DFT results

We ran r²SCAN on PdAg2F5 (No. 15) (remark: doubtful: it includes the strain energy of another functional's geometry) and found that its formation energy from the elements is -1.37 eV/atom.
We ran LDA on SnCdHg2S4 (I-4) and found that its formation energy from the elements is -0.40 eV/atom.
We ran LDA on MgBi4O8 (No. 2) (remark: doubtful: it includes the strain energy of another functional's geometry) and found that its formation energy from the elements is -1.57 eV/atom.
We ran MS0 on CsLiCu2Br4 (No. 23) (remark: doubtful: it includes the strain energy of another functional's geometry) and found that its formation energy from the elements is -1.09 eV/atom.
We ran BEEF-vdW on PdAuAg (No. 5) (remark: doubtful: it includes the strain energy of another functional's geometry) and found that its formation energy from the elements is -0.08 eV/atom.
When Sr2Au3 (No. 63) is calculated with GGA-PBEsol, the formation energy from the elements is -0.69 eV/atom.
We ran r²SCAN on Pt2Ni2Cu3Ru (No. 107) (remark: doubtful) and found that its formation energy from the elements is 0.09 eV/atom.
When PdV2Te6 (C2/m) is calculated with LDA (remark: doubtful: it includes the strain energy of another functional's geometry), the formation energy from the elements is -0.26 eV/atom.
We ran r²SCAN+SOC on HfZr3N4 (No. 123) (remark: doubtful: it includes the strain energy of another functional's geometry) and found that its formation energy from the elements is -1.92 eV/atom.
We ran SOGGA on a sheet of V2MnBr6 (C2/m) (1 layer) (remark: not the ground state; doubtful: it includes the strain energy of another functional's geometry) and found that its formation energy from the elements is -0.87 eV/atom.
We ran HSE on In2Ga2BAs5 (Cm) and found that its formation energy from the elements is -0.22 eV/atom.
When LiCuAg2Cl4 (No. 121) is calculated with GGA-PBEsol, the formation energy from the elements is -0.77 eV/atom.
We ran HSE on La3Al2Ga2 (No. 71) and found that its formation energy from the elements is -0.62 eV/atom.
When ZrVSe4 (P2/m) is calculated with LDA (remark: doubtful: it includes the strain energy of another functional's geometry), the formation energy from the elements is -0.91 eV/atom.
We ran r²SCAN on InGaS2 (No. 15) and found that its formation energy from the elements is -0.67 eV/atom.
When Ba3Lu2O6 (No. 139) is calculated with WC (remark: doubtful: it includes the strain energy of another functional's geometry), the formation energy from the elements is -3.20 eV/atom.